| Formula | Symmetry | Case | Functional | Result |
|---|---|---|---|---|
| calcium oxide | - | S interstitial defect | r2SCAN, against HSE06's band edges | EC − ED 4.22 eV; acceptor ionization energy ΔEA from the valence band edge 4.05 eV; min(ET − EV, EC − ET) for the deepest defect level 1.26 eV |
| tetragonal cobalt distannide | I4/mcm | - | DFT-PBEsol | compression modulus 119 GPa |
| trigonal PbPt2Te3 | P-3m1 | - | r2SCAN+rVV10 | heat of formation -0.43 eV atom⁻¹ |
| rhombohedral Mn2FeTaO6 | R3 | - | the RPA on the spins' coupling (on r2SCAN+U's orbitals) | FM stabilisation energy in the random-phase approximation (RPA) -105 meV per magnetic atom |
| Ruddlesden-Popper Ca4Ti3O10 | - | - | DFT (r2SCAN) | shear modulus μ 88 GPa; elastic modulus (E) 223 GPa |
| monoclinic Ag2HgGeTe2S2 | C2 | - | the study of doping limits (r2SCAN+rVV10, against HSE06's band edges) | n-type Fermi-level limit below EC 0.12 eV |
| monoclinic Na2BeSiO4 | P2_1/c | - | hybrid DFT (HSE06) | computed energy gap 6.53 eV |
| ScPtCu2 | P4/mmm | (111) surface | DFT (r2SCAN) | surface formation energy 1.19 J/m² |
| H14SiC4N2F6 | P-1 | - | r2SCAN+rVV10 | ρ_calc 1.82 g/cm3; energy above the lowest-energy combination of other phases 47 meV atom⁻¹; cohesive energy (E_coh) 4.21 eV atom⁻¹ |
| orthorhombic La2CoO4 | Cmce | - | DFT (r2SCAN) | ρ_calc 6.90 g/cm3; energy above the lowest-energy combination of other phases 28 meV atom⁻¹; cohesive energy (E_coh) 6.37 eV atom⁻¹ |
| monoclinic La2Ta2O7Cl2 | C2/m | - | DFT (r2SCAN) | magnetization M 0.00 Bohr magnetons per atom |
| Ti4NiC2 | Cmcm | (023) surface, no spin | DFT (r2SCAN) | work function 3.87 eV |